DFT results

Q: What does HSE06+D3 give for KMo₂O₄F₅ (space group Pmn2₁, orthorhombic)?
A: The net magnetization is 0.00 Bohr magnetons per atom.

Task: estimate the r2SCANh result for Lu₁₁AgTa₄O₂₈ (space group P1, triclinic).
Answer: formation energy from the elements -3.45 eV per atom

Q: What does DFT-r2SCAN give for Co3Pt (space group Pm-3m)?
A: The modulus of rigidity (G) is 100 GPa and the Young's modulus (Y) is 259 GPa.

Task: estimate the DFT-r2SCAN result for Ba7Hf4Nb2O19 (space group I4/mmm).
Answer: cell volume per atom 14.8 A^3/atom

Task: estimate the DFT-r2SCAN result for Sc2RuGe2 (space group C2/m).
Answer: calculated density 6.19 g/cc, formation energy ΔEcp relative to the most competing phases 40 meV per atom, cohesive energy of the solid 5.25 eV per atom and N(EF) 0.56 per eV per atom

Q: What does r2SCAN+rVV10 give for Ge₃SbAs₂ (space group C2/m, monoclinic)?
A: The modulus of rigidity (G) is 23 GPa and the Young's modulus (Y) is 55 GPa.

Q: What does HSE06+D3 give for Mg₄As₂Te (space group P6₃/mmc, hexagonal)?
A: The computed minimum direct band gap is 2.24 eV, the bandgap calculated with spin–orbit coupling (SOC) is 1.34 eV, the calculated density is 4.17 g/cc and the formation energy ΔEcp relative to the most competing phases is 1 meV per atom.

Q: What does DFT-r2SCAN give for TaW2C (space group P4/nmm)?
A: The modulus of rigidity (G) is 162 GPa and the Young's modulus (Y) is 415 GPa.